Simulation summary

According to PET-OMAD-S (machine-learned potential), the point defect V_Al (q = 0) (site 2 of 5) in Al4As3Sb (Amm2, no. 38) (48-atom supercell, elemental reference states) has a ΔE_f of 2.65 eV.
At the DFT-LDA level, the point defect Se_P (next to 6 Rh and 3 Ti) in titanium rhodium phosphide TiRhP (P31m, no. 157) (1 out of 9) shows an electronic DOS in a window of about ±0.4 eV centered on the Fermi energy of 0.672 states/eV per atom.
At the optB86b-vdW level, a neutral S vacancy (next to 2 Sn and 1 Th) in Rb2ThSnS4 (P2/m) (32-atom cell) (remark: doubtful) shows a theoretical widest gap in the density of states around E_F of 0.847 eV.
At the HSE06 hybrid DFT level, the (110) facet of Sr-Mg-Ag compound Sr4Mg3Ag (P4/mmm, no. 123) (11.4 Å thick) (remark: doubtful: it includes the strain energy of another functional's geometry) shows a surface energy γ of 0.50 J/m².
According to HISS+SOC, the (001) facet of bismuth gallium oxide Bi3GaO6 (P21/c, no. 14) (4.1 Å thick) (remark: doubtful: the cell's symmetry or starting geometry may have kept it from a lower structure) has an ionization energy of 5.75 eV.
According to HSE06 hybrid DFT, the point defect V_O (q = 0) in barium yttrium oxide (Fd-3m, no. 227) (28-atom host supercell) has a theoretical widest gap in the density of states around E_F of 3.259 eV and a theoretical gap between the highest occupied and lowest unoccupied levels of 1.526 eV.
According to r2SCAN meta-GGA, the point defect In_Sr in strontium scandium rhodium oxide Sr3ScRhO6 (R-3c, no. 167) (1 out of 12) has a substitutional energy of 5.13 eV.
At the r2SCAN meta-GGA level, the copper indium antimonide CuIn6Sb2 (P-62m, no. 189) shows an average volume per atom of 25.5 A^3/atom.